Compound & Symmetry & Case & Functional & Result \\
\hline
Co6Zr2B(111) surface & Fm-3m, no. 225 & ZrCo3 termination above B & DFT (r2SCAN) & work function 4.56 eV \\
AlZr4C2(001) surface & Cmcm, no. 63 & Zr termination above C & DFT (r2SCAN) & work function 3.04 eV \\
MnCu6La4S10(01-1) surface & P-1, no. 2 & Cu termination above S, from the bulk band edges & DFT (r2SCAN) & ionization energy 4.81 eV \\
wurtzite ZnO & P63mc & Cu on Zn's site next to a vacancy of Zn & DFT (r2SCAN) & binding energy (positive if they attract) (Cu_Zn(0) + v_Zn(+1) → Cu_Zn–v_Zn(+1)) 0.65 eV; binding energy (positive if they attract) (Cu_Zn(0) + v_Zn(0) → Cu_Zn–v_Zn(0)) 0.60 eV; binding energy (positive if they attract) (Cu_Zn(0) + v_Zn(-1) → Cu_Zn–v_Zn(-1)) 0.57 eV; binding energy (positive if they attract) (Cu_Zn(0) + v_Zn(-2) → Cu_Zn–v_Zn(-2)) 0.31 eV \\